Compound	Symmetry	Case	Functional	Average surface formation energy [J m-2]	Tensile surface stress averaged over both faces and all in-plane directions [N/m]
CuAlSeS (11-1)	Cc	outermost layer S, subsurface Al and, on the other side, outermost layer Cu, subsurface S	r²SCAN	0.58	-0.4
BiIn2S4	Imma	(110) surface, ending in half a plane of S over BiInS2 and, on the other side, ending in half a plane of S over In	r2SCAN+rVV10	0.35	0.7
Magnéli phase V9O17 (01-1)	-	outermost layer O (out of VO2), subsurface V and, on the other side, outermost layer O, subsurface VO (out of VO2) and O	r²SCAN	1.11	-0.2
Cr3Co (111)	Pm-3n	outermost layer 3 Cr, subsurface Co and, on the other side, outermost layer Co, subsurface 3 Cr	r²SCAN	2.55	-0.6